Calculated properties

Compound & Symmetry & Theory & Volume [Å³/atom] \\
\hline
ordered Ga0.5InAl0.5O3 & R3, No. 146 & r2SCAN meta-GGA & 10.8 \\